gaseous MoCpF2, name: (cyclopentadienyl)difluoromolybdenum by ωB97M-V without VV10//ωB97X-D3(BJ) (remark: a ground state's spin is unsure) => net dipole moment 5.81 D
surface reaction Mo(OH)Cl4_ads → MoOCl4_ads + H_ads on single-crystal Mo(110) by optB88-vdW//rev-vdW-DF2 (remark: the same calculation in rev-vdW-DF2 missed its lab check; further bonds break past the saddle) => energy barrier for the surface reaction from the adsorbed initial state 0.87 eV
gaseous CoO by ωB97M(2)//PBE0-D3(BJ) => energy of the broken-symmetry doublet relative to the quartet 96.7 kJ/mol
amorphous SiO2 with 4.1 OH per nm², carrying the product of O-H* + Mo(cht)(CO)3 → O-Mo(CO)3(cht·H)*, H2 adsorbed, 1.45 nm² cell by transition-state theory on r²SCAN+rVV10 (remark: not checked against measurements; one patch of a glass that a learned potential made; the slab has a lower form) => Arrhenius E_a for molecular desorption at 250 °C 0.06 eV, log10 of the attempt frequency for molecular desorption in s⁻¹ at 250 °C 13.3, lg(k_des/s⁻¹), molecular desorption, T = 150 °C 12.6, lg(k_des/s⁻¹), molecular desorption, T = 250 °C 12.8, lg(k_des/s⁻¹), molecular desorption, T = 350 °C 12.9, lg(k_des/s⁻¹), molecular desorption, T = 450 °C 12.9
W (Im-3m), Cd on W's site at the top of the slip by 1/2[11-1] on (112) by RPBE on r²SCAN geometries (remark: not checked against measurements; the reference site may not be converged) => ΔE_seg (site adjacent to the fault plane, nearest position, negative = segregation favored) -0.952 eV
a-InZnO (In:Zn = 1:5), Zn atom (neighbours O at 1.96, 2.00 and 2.01 Å; H at 1.70 Å; nearest metal Zn at 2.87 Å; 1.7 Å from the defect) at an O vacancy holding one H (charge +1; as H on metal; the missing O was bonded to 1 In and 4 Zn; nearest metals Zn at 1.8 Å, Zn at 2.2 Å, In at 2.2 Å, Zn at 2.6 Å and Zn at 2.7 Å) by r²SCAN (remark: such values missed their lab check; a learned potential made the glass) => ⁶⁷Zn NMR quadrupolar coupling parameter C_Q -14.4 MHz, EFG asymmetry parameter η 0.69
WOCl4 on mono-H-terminated Si(100)-(2×1), both dimer atoms carrying one H each, coverage 0.85 per nm², intact by r²SCAN+rVV10 (remark: the gap nearly closes, so it's sensitive to the cell and method) => E_def,surf 0.04 eV, ΔE_def of the adsorbate 0.04 eV, interaction energy between the deformed adsorbate and the deformed surface -0.76 eV, ΔE_c,nl on adsorption (nonlocal dispersion term) -0.41 eV, change in zero-point energy upon adsorption 0.01 eV, ω_max of the adsorbate (harmonic) 1044 cm-1
amorphous indium gallium zinc oxide with an atomic ratio of In:Ga:Zn = 1:1:2, O atom (bonded to 1 In, 1 Ga and 2 Zn; 2.89 Å from the defect) at an O vacancy holding one H (charge -1; as H on metal; the missing O was bonded to 1 In, 1 Ga and 2 Zn; nearest metals Zn at 2.1 Å, In at 2.3 Å, Zn at 2.3 Å, Ga at 2.5 Å and Ga at 3.4 Å) by HSE06 on r²SCAN geometries (remark: such values missed their lab check; a learned potential made the glass; metals trap two of the electrons, and in HSE06 such forms are almost never as stable as charge +1; includes a lasting rearrangement of the glass) => ¹⁷O quadrupole coupling C_Q (eQV_zz/h) 4.05 MHz